Simulation summary

## η-Hf3N2 (R-3m)
r2SCAN+D3(BJ) results
remark: without LO-TO splitting
top optical phonon: 527 cm⁻¹

## Nb$_4$W$_3$Mo$_2$ (P$\bar{3}$m1, #164)
DFT-r2SCAN results
remark: without LO-TO splitting
top optical phonon: 248 cm⁻¹

## MgPb$_2$Zn$_2$S$_5$ (R3m, #160)
PET-OMat-S (machine-learned potential) results
remark: without LO-TO splitting
top optical phonon: 307 cm⁻¹

## MgHgS$_2$ (R$\bar{3}$m, #166), +1% equibiaxial strain in (0001), other strain components zero
DFT-r2SCAN results
remark: without LO-TO splitting
top optical phonon: 384 cm⁻¹

## Ca$_2$ScSe$_3$ (Immm, #71)
DFT-HSE06 results
remark: without LO-TO splitting
top optical phonon: 237 cm⁻¹

## In$_2$BAlSb$_4$ (Pm, #6)
DFT-PBEsol results
remark: without LO-TO splitting
top optical phonon: 473 cm⁻¹

## IrRhZnGa (F$\bar{4}$3m, #216), -1.5% equibiaxial strain in (110)
MACE-MPA-0 (machine-learned potential) results
remark: without LO-TO splitting
top optical phonon: 216 cm⁻¹

## PbZn2SeTe2 (Cm), on the lattice of PbCd2SeTe2
DFT-r2SCAN results
remark: without LO-TO splitting
top optical phonon: 186 cm⁻¹

## 3R delafossite YCuO$_2$, +3% shear, axes [11$\bar{2}$0] and [1$\bar{1}$00]
DFT-r2SCAN results
remark: without LO-TO splitting
top optical phonon: 678 cm⁻¹

## Y$_2$ScInN$_4$ (Cmmm, #65), -2.4% equibiaxial strain in (001)
DFT-PBEsol results
remark: without LO-TO splitting
top optical phonon: 645 cm⁻¹

## HfZr$_2$ (P6/mmm, #191), -1.5% equibiaxial strain in (0001), other strain components zero
DFT-PBEsol results
remark: without LO-TO splitting
top optical phonon: 176 cm⁻¹

## monoclinic silver carbonate, at 5 GPa
DFT-r2SCAN results
remark: without LO-TO splitting
top optical phonon: 1548 cm⁻¹